Simulation summary

Calculations on a neutral vacancy on the vanadium sublattice (site 1 of 2) in vanadium(IV) selenide (VSe₂) (P6₃/mmc) (36-atom cell) with PBEsol+DMFT yield a largest lasting moment of a d shell in the paramagnet of 0.636 μB and a largest instantaneous moment of a d shell of 1.929 μB.
Calculations on tetragonal spinel ZnV₂O₄ with PBEsol+DMFT (remark: not the ground state) yield a largest lasting moment of a d shell in the paramagnet of 1.914 μB and a largest instantaneous moment of a d shell of 2.138 μB.
Calculations on a neutral O vacancy (site 2 of 2) in Mg2PbMnO6 (R3) (40-atom cell) with PBEsol+DMFT yield a largest lasting moment of a d shell in the paramagnet of 2.971 μB and a largest instantaneous moment of a d shell of 3.178 μB.
With PBEsol+DMFT, we obtain for a Co dopant on a Fe site in FeZn₆ (Fm3̄m) (1 in 4) a largest lasting moment of a d shell in the paramagnet of 0.491 μB and a largest instantaneous moment of a d shell of 1.733 μB.
Calculations on Ta₂CrSe₄Te₂ (P3m1) with PBEsol+DMFT (remark: not the ground state) yield a largest lasting moment of a d shell in the paramagnet of 1.687 μB and a largest instantaneous moment of a d shell of 2.638 μB.
With PBEsol+DMFT, we obtain for CaPd₂NiGa₄ (R3̄m) a largest lasting moment of a d shell in the paramagnet of 0.036 μB and a largest instantaneous moment of a d shell of 0.956 μB.
Calculations on a Pt dopant on a Fe site in Zr₂VFe₃ (R3̄m) (1 in 12) with PBEsol+DMFT yield a largest lasting moment of a d shell in the paramagnet of 0.444 μB and a largest instantaneous moment of a d shell of 1.858 μB.
With PBEsol+DMFT, we obtain for NiPdSi₂ (P4mm) a largest lasting moment of a d shell in the paramagnet of 0.015 μB, a largest instantaneous moment of a d shell of 0.959 μB and a mass enhancement of the quasiparticles of 1.066.
Calculations on Sc₂MoGa₅ (I4mm) with PBEsol+DMFT yield a largest lasting moment of a d shell in the paramagnet of 0.100 μB, a largest instantaneous moment of a d shell of 1.769 μB and a mass enhancement of the quasiparticles of 1.042.
With PBEsol+DMFT, we obtain for V3PtN (C2/m) a largest lasting moment of a d shell in the paramagnet of 0.335 μB, a largest instantaneous moment of a d shell of 1.931 μB and a mass enhancement of the quasiparticles of 1.325.
Calculations on a Ta dopant on a Ti site (15-fold site) in Ti₃Pt₂Si₃ (Cmcm) (1 in 18) with PBEsol+DMFT yield a largest lasting moment of a d shell in the paramagnet of 0.170 μB and a largest instantaneous moment of a d shell of 1.638 μB.
With PBEsol+DMFT, we obtain for rock-salt MnN (Fm-3m) (remark: not the ground state) a largest lasting moment of a d shell in the paramagnet of 3.731 μB and a largest instantaneous moment of a d shell of 3.904 μB.
With PBEsol+DMFT, we obtain for Nb₂Te (P4/nmm) a largest lasting moment of a d shell in the paramagnet of 0.130 μB, a largest instantaneous moment of a d shell of 1.756 μB and a mass enhancement of the quasiparticles of 1.113.
Calculations on the (100) surface of SrPdP (I4₁md) (6.3 Å film) with PBEsol+DMFT yield a largest lasting moment of a d shell in the paramagnet of 0.046 μB, a largest instantaneous moment of a d shell of 0.787 μB and a mass enhancement of the quasiparticles of 1.013.
Calculations on a N dopant on an O site (next to 1 Ti and 2 W) in HfWTi₂O₈ (P4̄m2) (6.25% N) with PBEsol+DMFT (remark: doubtful: the cells may differ in a second way, such as a distortion that only some of them made, so their differences needn't come from the stated change) yield a largest lasting moment of a d shell in the paramagnet of 0.023 μB and a largest instantaneous moment of a d shell of 1.247 μB.
Calculations on CrGaF₄ (C2/c) with PBEsol+DMFT yield a largest lasting moment of a d shell in the paramagnet of 2.946 μB and a largest instantaneous moment of a d shell of 3.025 μB.